Simulation summary

Task: estimate the r2SCAN result for silver at a Σ5 (001) twist boundary in body-centered cubic molybdenum (solute coverage 1.01 atoms/nm²) (remark: this method missed its lab check).
Answer: minimum segregation energy over all sites, relative to the most stable bulk Mo site (negative if bound) -0.98 eV